Compound	Space group	Functional	Result
triclinic PSSe3Y	#2	r2SCAN+rVV10	24 component of the elastic stiffness tensor in Voigt notation -1.4 GPa; 25 component of the elastic stiffness tensor in Voigt notation -0.1 GPa; 26 component of the elastic stiffness tensor in Voigt notation 5.2 GPa; 34 component of the elastic stiffness tensor in Voigt notation 3.7 GPa; 35 component of the elastic stiffness tensor in Voigt notation -1.1 GPa; 36 component of the elastic stiffness tensor in Voigt notation 0.7 GPa
monoclinic C13H9CoNO5	#15	r2SCAN+rVV10	11 component of the elastic stiffness tensor in Voigt notation 80.0 GPa; 12 component of the elastic stiffness tensor in Voigt notation 35.6 GPa; 13 component of the elastic stiffness tensor in Voigt notation 33.5 GPa; 22 component of the elastic stiffness tensor in Voigt notation 42.4 GPa; 23 component of the elastic stiffness tensor in Voigt notation 14.5 GPa; 33 component of the elastic stiffness tensor in Voigt notation 47.6 GPa
Hf2ZrIr2In3	Amm2	DFT (r2SCAN)	44 component of the elastic stiffness tensor in Voigt notation 58.8 GPa; 55 component of the elastic stiffness tensor in Voigt notation 85.9 GPa; 66 component of the elastic stiffness tensor in Voigt notation 82.5 GPa
orthorhombic La2S2Se	#71	r2SCAN+rVV10	11 component of the elastic stiffness tensor in Voigt notation 93.4 GPa; 12 component of the elastic stiffness tensor in Voigt notation 31.1 GPa; 13 component of the elastic stiffness tensor in Voigt notation 32.2 GPa; 22 component of the elastic stiffness tensor in Voigt notation 100 GPa; 23 component of the elastic stiffness tensor in Voigt notation 41.3 GPa; 33 component of the elastic stiffness tensor in Voigt notation 65.0 GPa
orthorhombic CuGaSeTe	#24	r2SCAN+rVV10	11 component of the elastic stiffness tensor in Voigt notation 89.6 GPa; 12 component of the elastic stiffness tensor in Voigt notation 51.9 GPa; 13 component of the elastic stiffness tensor in Voigt notation 51.3 GPa; 22 component of the elastic stiffness tensor in Voigt notation 88.5 GPa; 23 component of the elastic stiffness tensor in Voigt notation 52.1 GPa; 33 component of the elastic stiffness tensor in Voigt notation 88.4 GPa
monoclinic Fe5P4Ti3	#6	DFT (r2SCAN)	44 component of the elastic stiffness tensor in Voigt notation 128 GPa; 55 component of the elastic stiffness tensor in Voigt notation 109 GPa; 66 component of the elastic stiffness tensor in Voigt notation 113 GPa; 15 component of the elastic stiffness tensor in Voigt notation 4.7 GPa; 25 component of the elastic stiffness tensor in Voigt notation 15.1 GPa; 35 component of the elastic stiffness tensor in Voigt notation -3.7 GPa
C20H40N4P2	P-1	r2SCAN+rVV10	44 component of the elastic stiffness tensor in Voigt notation 5.4 GPa; 55 component of the elastic stiffness tensor in Voigt notation 5.3 GPa; 66 component of the elastic stiffness tensor in Voigt notation 4.9 GPa; 14 component of the elastic stiffness tensor in Voigt notation 0.7 GPa; 15 component of the elastic stiffness tensor in Voigt notation 0.2 GPa; 16 component of the elastic stiffness tensor in Voigt notation 0.8 GPa
Y5Ir2Sb	I4/mcm	DFT (r2SCAN)	11 component of the elastic stiffness tensor in Voigt notation 107 GPa; 12 component of the elastic stiffness tensor in Voigt notation 62.5 GPa; 13 component of the elastic stiffness tensor in Voigt notation 55.8 GPa; 33 component of the elastic stiffness tensor in Voigt notation 75.1 GPa; 44 component of the elastic stiffness tensor in Voigt notation 31.4 GPa; 66 component of the elastic stiffness tensor in Voigt notation 26.0 GPa
Y2NiSn2	C2/m	DFT (r2SCAN)	11 component of the elastic stiffness tensor in Voigt notation 152 GPa; 12 component of the elastic stiffness tensor in Voigt notation 50.8 GPa; 13 component of the elastic stiffness tensor in Voigt notation 42.2 GPa; 22 component of the elastic stiffness tensor in Voigt notation 138 GPa; 23 component of the elastic stiffness tensor in Voigt notation 74.5 GPa; 33 component of the elastic stiffness tensor in Voigt notation 133 GPa
9R-barium metasilicate	-	DFT (r2SCAN)	11 component of the elastic stiffness tensor in Voigt notation 276 GPa; 12 component of the elastic stiffness tensor in Voigt notation 100 GPa; 13 component of the elastic stiffness tensor in Voigt notation 43.9 GPa; 33 component of the elastic stiffness tensor in Voigt notation 425 GPa; 44 component of the elastic stiffness tensor in Voigt notation 76.5 GPa; 14 component of the elastic stiffness tensor in Voigt notation -10.1 GPa
monoclinic Ba6I3SbTe2	#12	r2SCAN+rVV10	44 component of the elastic stiffness tensor in Voigt notation 24.6 GPa; 55 component of the elastic stiffness tensor in Voigt notation 24.4 GPa; 66 component of the elastic stiffness tensor in Voigt notation 17.0 GPa; 15 component of the elastic stiffness tensor in Voigt notation -11.8 GPa; 25 component of the elastic stiffness tensor in Voigt notation 12.0 GPa; 35 component of the elastic stiffness tensor in Voigt notation 0.2 GPa
monoclinic AgCrHfS4	#8	DFT (r2SCAN)	46 component of the elastic stiffness tensor in Voigt notation -13.8 GPa